DFT-PBEsol run on Ba2O6SnTi (space group #25) finished: calculated direct band gap = 2.586 eV
DFT-r2SCAN run on GaGeP (space group #156) (remark: doubtful) finished: me* = 0.17 m_0
SevenNet-0 (machine-learned potential) run on CdHg3S8Zn4 (space group #156) finished: Voigt–Reuss–Hill shear modulus = 18.66 GPa, E_VRH = 50.46 GPa, elastic stiffness c11 = 81.90 GPa, elastic stiffness c12 = 46.45 GPa, elastic stiffness c13 = 38.34 GPa, elastic stiffness c33 = 102.4 GPa
r2SCAN+D3(BJ) run on C4H8N10O8 (space group #2) (remark: doubtful) finished: harmonic mean of the directional hole effective masses = 6.781 m_0